First-principles data

## ordered K0.5Na1.5BaSnO4 in P1
PBE+D3(BJ) results
energy of formation: -1.93 eV/atom

## ordered Hf0.25Zr0.75Se2 in P-3m1, sheet, 2 layers thick
MACE-MPA-0+D3(BJ) (machine-learned potential) results
cleavage energy: 0.44 J/m2

## PdTa2S3Se3 in Cm, sheet, 1L
PBE+D3(BJ) results
mean distance to the nearest neighbour: 2.453 Å
height between the outermost atoms: 3.809 Å
lattice constant a: 3.298 Å
lattice constant b: 18.48 Å

## Sc2AlN3 in Immm
DFT (LDA) results
computed widest gap near the Fermi level: 0.381 eV
computed gap between filled and empty levels: 0.381 eV

## ordered Sn0.5Ge0.25Si0.25O2 in C2
DFT-PBEsol results
volume: 15.8 Å³/atom

## In3AsSb2 in P-3m1, (11-20) surface, 6.2 Å film
DFT-PBEsol results
mean distance to the nearest neighbour: 2.870 Å
distance between the film's outermost nuclei: 5.139 Å
shortest distance between two atoms: 2.725 Å

## lutetium platinum cobalt antimonide Lu2PtCoSb2 in R3m
DFT-PBEsol results
lattice constant a: 4.462 Å
lattice constant c: 21.86 Å
density: 11.21 g/cm³
mean distance to the nearest neighbour: 2.668 Å
mean distance from Co to its 8 nearest neighbours: 2.683 Å

## GaInAsBi in P3m1, (11-20) surface, 4.3 Å film
DFT (LDA) results
surface energy: 0.43 J/m2

## TiSn2Se6 in P-3m1
PBE+D3(BJ) results
lattice constant a: 3.739 Å
lattice constant c: 17.92 Å

## Cd2SeTe in R3m, (11-20) surface, 8.9 Å film
HSE06@PBE results
ionization energy: 5.91 eV

## Mg3S2Se in P3m1, substitutional bismuth impurity at the sulfur site (Bi_S) (site 2 of 2), 1-in-8 replacement
DFT-r2SCAN results
lattice constant a: 4.098 Å
lattice constant c: 10.20 Å
mean distance from the doped site to its 4 nearest neighbours: 2.784 Å
change in volume per atom: 4.175 %

## silicon-XII, (11-20)-oriented surface, film thickness: 11.8 Å, termination: H
DFT-PBE results
electron affinity: 3.92 eV